Computed values

1. interstitial H in non-crystalline In-Si oxide of metal ratio In:Si = 14:1, -1 charge state, OH with O bonded to In×3 (2.15/2.26/2.36 Å), d(H···O) = 2.18 Å to the next O: r2SCAN (remark: a learned potential made the glass; this method's wavenumbers just missed their lab check) harmonic ν(O-H) 3647 cm-1, d(O–H) 0.969 Å, net Bader charge of H 0.57 e
2. amorphous SnO₂ containing an H_i defect, charge +1, H bonded to an O whose Sn neighbours lie at 2.04 and 2.11 Å, next O at 1.85 Å from the H: r2SCAN (remark: a learned potential made the glass; this method's wavenumbers just missed their lab check) harmonic ν(O-H) 3345 cm-1, d(O–H) 0.986 Å, net Bader charge of H 0.67 e
3. interstitial H in amorphous In-W-Zn-O with an In:W:Zn atomic ratio of 3:1:2, charge state q = +1, hydroxyl with r(O–Zn) = 2.01 Å, r(O–In) = 2.27, 2.39 Å and r(H···O) = 2.01 Å to the next O: r2SCAN (remark: a learned potential made the glass; this method's wavenumbers just missed their lab check) harmonic ν(O-H) 3591 cm-1, d(O–H) 0.975 Å, net Bader charge of H 0.60 e
4. interstitial H in amorphous Ga-Sn-Zn-O with an Ga:Sn:Zn atomic ratio of 1:2:4, charge state q = +1, hydroxyl with r(O–Zn) = 2.11 Å, r(O–Sn) = 2.12, 2.27 Å and r(H···O) = 1.87 Å to the next O: r2SCAN (remark: a learned potential made the glass; this method's wavenumbers just missed their lab check) harmonic ν(O-H) 3332 cm-1, d(O–H) 0.987 Å, net Bader charge of H 0.62 e
5. interstitial H in non-crystalline In-Sn oxide of metal ratio In:Sn = 9:1, +1 charge state, OH with O bonded to In×3 (2.14/2.33/2.36 Å), d(H···O) = 1.55 Å to the next O: r2SCAN (remark: a learned potential made the glass; this method's wavenumbers just missed their lab check) harmonic ν(O-H) 2852 cm-1, d(O–H) 1.009 Å, net Bader charge of H 0.62 e
6. interstitial H in amorphous In-Sn-Zn oxide (In:Sn:Zn = 4:1:1), charge -1, as a hydroxyl whose O is bonded to Zn at 2.11 Å, In at 2.18 Å, In at 2.43 Å, with the next O 2.13 Å from H: r2SCAN (remark: a learned potential made the glass; this method's wavenumbers just missed their lab check) harmonic ν(O-H) 3623 cm-1, d(O–H) 0.970 Å, net Bader charge of H 0.53 e
7. interstitial H in non-crystalline In-W oxide of metal ratio In:W = 5:1, -1 charge state, OH with O bonded to In×3 (2.25/2.25/2.27 Å), d(H···O) = 2.06 Å to the next O: r2SCAN (remark: a learned potential made the glass; this method's wavenumbers just missed their lab check) harmonic ν(O-H) 3538 cm-1, d(O–H) 0.979 Å, net Bader charge of H 0.62 e
8. interstitial H in non-crystalline In-Sn oxide of metal ratio In:Sn = 5:1, charge -1, H bonded to an O whose In neighbours lie at 2.10 and 2.12 Å, next O at 2.39 Å from the H: r2SCAN (remark: a learned potential made the glass; this method's wavenumbers just missed their lab check) harmonic ν(O-H) 3685 cm-1, d(O–H) 0.969 Å, net Bader charge of H 0.61 e
9. interstitial H in amorphous In-Hf-Zn oxide (In:Hf:Zn = 3:1:2), charge +1, as a hydroxyl whose O is bonded to Zn at 1.99 Å, Zn at 2.14 Å, Zn at 2.16 Å, with the next O 2.05 Å from H: r2SCAN (remark: a learned potential made the glass; this method's wavenumbers just missed their lab check) harmonic ν(O-H) 3653 cm-1, d(O–H) 0.970 Å, net Bader charge of H 0.56 e
10. interstitial H in amorphous In-Ga-Sn-O with an In:Ga:Sn atomic ratio of 1:1:1, defect charge -1, hydroxyl bridging Sn and In via its O, with bonds of 2.13 and 2.27 Å respectively, H to next O 2.67 Å: r2SCAN (remark: a learned potential made the glass; this method's wavenumbers just missed their lab check) harmonic ν(O-H) 3686 cm-1, d(O–H) 0.969 Å, net Bader charge of H 0.56 e
11. interstitial H in amorphous In-Ga-Sn-Zn oxide (In:Ga:Sn:Zn = 2:1:1:2), charge +1, as a hydroxyl whose O is bonded to Zn at 2.03 Å, In at 2.27 Å, In at 2.39 Å, with the next O 1.73 Å from H: r2SCAN (remark: a learned potential made the glass; this method's wavenumbers just missed their lab check) harmonic ν(O-H) 3126 cm-1, d(O–H) 0.995 Å, net Bader charge of H 0.61 e
12. interstitial H in amorphous In-Si-Zn oxide (In:Si:Zn = 3:1:2), charge +1, as a hydroxyl whose O is bonded to In at 2.12 Å, In at 2.22 Å, In at 2.54 Å, with the next O 2.58 Å from H: r2SCAN (remark: a learned potential made the glass; this method's wavenumbers just missed their lab check) harmonic ν(O-H) 3716 cm-1, d(O–H) 0.968 Å, net Bader charge of H 0.58 e